DFT-PBE predicts that a N-for-O substitution (N<sub>O</sub>) (site 1 of 5) in orthorhombic ordered W<sub>0.75</sub>Mo<sub>0.25</sub>O<sub>3</sub> (space group Amm2) (1 in 24) has a substitution energy of 4.60 eV.
r2SCAN+D3(BJ)-ATM predicts that a Nb-for-Se substitution (Nb<sub>Se</sub>) in trigonal NaK<sub>3</sub>Se<sub>2</sub>O<sub>8</sub> (1 in 6) has a substitution energy of -3.64 eV.
PET-OMat-S (machine-learned potential) gives Sn substituting for In in InGaAl2O6 (space group Cm) (1 in 4) a substitution energy of 0.45 eV.
DFT (r2SCAN) gives Ti substituting for Zr in BeZrB (space group P-6m2) (1 in 8) a substitution energy of 0.47 eV.
DFT-PBE gives a Ta-for-Zr substitution (Ta<sub>Zr</sub>) in cubic NbZrF<sub>6</sub> (space group Fm-3m) (1 in 4) a substitution energy of 3.70 eV.
PET-OMat-S (machine-learned potential) gives a P-for-S substitution (P<sub>S</sub>) in a sheet of ordered GeS<sub>0.25</sub>Se<sub>0.75</sub> (1 in 4) (remark: doubtful: it relaxed to a cell whose proportions differ from the given one's by over 8%) a substitution energy of 1.12 eV.
DFT-PBEsol gives Zn substituting for Ni (next to 12 Ni) in CuNi7 (space group Fm-3m) (1 in 28) a substitution energy of -0.43 eV.
SevenNet-l3i5 (machine-learned potential) predicts that an O-for-N substitution (O<sub>N</sub>) in hexagonal zirconium nitride (space group P6<sub>3</sub>/mmc) (1 in 18) has a substitution energy of -1.76 eV.
DFT-PBEsol predicts that a Sc-for-vanadium substitution (Sc<sub>V</sub>) in monoclinic TiVHf<sub>2</sub>Si<sub>4</sub> (space group Pm) (1 in 4) has a substitution energy of -1.14 eV.
DFT (r2SCAN) predicts that Mo substituting for V in A15 V3Si (space group Pm-3n) (1 in 24) has a substitution energy of -0.04 eV.
DFT-PBE gives a N-for-C substitution (N<sub>C</sub>) in rhombohedral Ti<sub>2</sub>CO (space group R-3m) (1 in 7) (remark: doubtful: it includes the strain energy of another functional's geometry) a substitution energy of -1.73 eV.
DFT-PBEsol predicts that Si substituting for P (site 9 of 10) in Ga10AlInP10As2 (space group P1) (1 in 10) has a substitution energy of 1.19 eV.
DFT (r2SCAN) gives a Bi-for-Ti substitution (Bi<sub>Ti</sub>) in monoclinic Nb<sub>2</sub>TiN<sub>3</sub> (space group P2<sub>1</sub>/m) (1 in 4) a substitution energy of 8.05 eV.
PET-OMat-S (machine-learned potential) predicts that S substituting for P (site 2 of 3) in Nb4AsP3 (space group Cc) (1 in 12) has a substitution energy of -0.17 eV.
r2SCAN+rVV10 predicts that P substituting for Si (site 3 of 4) in SnSi4C5 (space group R3m) (1 in 16) (remark: doubtful: it includes the strain energy of another functional's geometry) has a substitution energy of 1.99 eV.
PBE+D3(BJ) gives a Pb-for-Mg substitution (Pb<sub>Mg</sub>) in triclinic Al<sub>4</sub>Mg (space group P-1) (1 in 7) (remark: doubtful: it includes the strain energy of another functional's geometry) a substitution energy of 1.00 eV.
r2SCAN+rVV10 gives a Mo-for-Fe substitution (Mo<sub>Fe</sub>) in tetragonal CoFeBaAs<sub>2</sub> (space group I-4m2) (1 in 5) (remark: doubtful: it includes the strain energy of another functional's geometry) a substitution energy of -0.14 eV.
PBE+D3(BJ) gives a Cl-for-O substitution (Cl<sub>O</sub>) in sinoite (disilicon dinitride oxide) (1 in 6) (remark: doubtful: it includes the strain energy of another functional's geometry) a substitution energy of 6.07 eV.
MACE-MPA-0 (machine-learned potential) predicts that a Br-for-Se substitution (Br<sub>Se</sub>) (site 2 of 4) in trigonal Hg<sub>3</sub>Cd<sub>3</sub>S<sub>2</sub>Se<sub>4</sub> (space group P3m1) (1 in 12) has a substitution energy of -0.33 eV.
DFT-PBE gives an O-for-N substitution (O<sub>N</sub>) (next to 4 Nb and 2 Ta) in orthorhombic ordered Ta<sub>0.5</sub>Nb<sub>0.5</sub>N (space group Imm2) (1 in 16) a substitution energy of -0.78 eV.
SevenNet-l3i5 (machine-learned potential) gives a N-for-O substitution (N<sub>O</sub>) (3-fold site) in baddeleyite-type hafnium oxide (1 in 16) a substitution energy of 5.35 eV.
DFT-PBE gives a Sb-for-Se substitution (Sb<sub>Se</sub>) (site 2 of 3) in trigonal TaHf<sub>2</sub>Se<sub>6</sub> (space group P-3m1) (1 in 24) (remark: doubtful: it includes the strain energy of another functional's geometry) a substitution energy of 1.65 eV.
DFT-PBE predicts that an As-for-Si substitution (As<sub>Si</sub>) (site 1 of 2) in tr6-calcium disilicide (1 in 16) (remark: doubtful: it includes the strain energy of another functional's geometry) has a substitution energy of 0.23 eV.
DFT (r2SCAN) gives a Sn-for-Ge substitution (Sn<sub>Ge</sub>) in trigonal Y<sub>2</sub>Ge<sub>2</sub>Te<sub>5</sub> (space group P-3m1) (1 in 8) (remark: doubtful: it includes the strain energy of another functional's geometry) a substitution energy of -0.51 eV.
rev-vdW-DF2 gives a S-for-Se substitution (S<sub>Se</sub>) (next to 3 Mo) in hexagonal MoTiSe<sub>4</sub> (space group P-6m2) (1 in 16) (remark: doubtful: it includes the strain energy of another functional's geometry) a substitution energy of -0.51 eV.
PBE+D3(BJ) predicts that Te substituting for As (site 2 of 2) in Al4PAs3 (space group Pmm2) (1 in 12) (remark: doubtful: it includes the strain energy of another functional's geometry) has a substitution energy of 1.18 eV.
MACE-MPA-0 (machine-learned potential) gives potassium substituting for rubidium in rock-salt RbH (space group Fm$\bar{3}$m) (1 in 27) a substitution energy of -0.04 eV.
PET-OMat-S+D3(BJ) (machine-learned potential) gives a Sn-for-Al substitution (Sn<sub>Al</sub>) in rhombohedral AlInMgO<sub>4</sub> (space group R3m) (1 in 4) a substitution energy of 4.96 eV.
SevenNet-l3i5 (machine-learned potential) predicts that an O-for-N substitution (O<sub>N</sub>) (4-fold site) in monoclinic AlBN<sub>2</sub> (space group Pm) (1 in 16) (remark: doubtful) has a substitution energy of -2.49 eV.
DFT-PBE gives a Sn-for-Ga substitution (Sn<sub>Ga</sub>) in rhombohedral GaInSc<sub>2</sub>O<sub>6</sub> (space group R3) (1 in 4) a substitution energy of 2.01 eV.
DFT (LDA) gives a Ga-for-Ge substitution (Ga<sub>Ge</sub>) (site 3 of 9) in monoclinic ordered Ge<sub>0.9</sub>Si<sub>0.1</sub> (space group Cm) (1 in 27) a substitution energy of 0.15 eV.
DFT-PBE predicts that As substituting for Te (site 5 of 5) in Cd4ZnTe5 (space group Cm) (1 in 15) (remark: doubtful: it includes the strain energy of another functional's geometry) has a substitution energy of 1.35 eV.